{"compound": "clean Ir(111)", "system": "reaction Cl* + AlMe2* → AlMe2Cl (ligand's removal by a reducing agent's fragment; following AlMe2Cl → AlMe2* + Cl*; the grafted Al is bonded to three Ir of the surface), 1.02 nm² cell", "method": "rev-vdW-DF2//r²SCAN+rVV10", "remark": "not checked against measurements", "net reaction energy to the desorbed, separated products [eV]": 1.87, "ΔE_rxn (adsorbed products, before desorption) [eV]": -0.11, "energy of desorption of the gaseous product [eV]": 1.98}
{"compound": "4H-SiC", "space_group": "P63mc", "system": "C vacancy, 4H polytype, quasi-cubic (k) C site, charge +2", "method": "DFT (PBEsol)", "remark": "from a small supercell, whose images affect the defect strongly; a lower structure may have been missed; this charge state may not be the stable one", "vacancy–Si distance (3 nearest Si atoms) [angstrom]": 1.99, "vacancy–Si distance (4th nearest Si atom) [angstrom]": 2.06}
{"compound": "ZnO (P63mc) with Nb on 2.78% of the Zn sites (1.2×10²¹ cm⁻³)", "system": "periodic array of neutral dopants, at the undoped r2SCAN lattice, site symmetry m, no spin-orbit coupling", "method": "r2SCAN meta-GGA", "remark": "not checked against measurements; another form is close in energy, and other methods may prefer it; dopant states pin the Fermi level, so the carrier count is an estimate", "height of the Fermi level above the conduction band bottom for rigid-band doping of the pure crystal to the same free-electron density [eV]": 1.376, "density of states at the Fermi energy for a rigid-band model of the pristine host with equal electron density [per eV per cm³]": 2.4e+21}
{"compound": "Ni2Al3", "space_group": "P-3m1", "system": "O interstitial migration, in the fastest direction, within the (001) plane, under 1 bar of O2, as if the solution stayed dilute and no compound formed", "method": "RPBE + harmonic transition-state theory on rescaled r²SCAN geometries and vibrations", "remark": "not checked against measurements; a lower path may have been missed; reaching this path from the most stable site may cost more; beyond the dilute limit, so only a formal value", "log10 permeability in atoms/(m·s) at 100 °C": 34.6, "log10 permeability in atoms/(m·s) at 400 °C": 26.9, "log10 permeability in atoms/(m·s) at 800 °C": 23.4}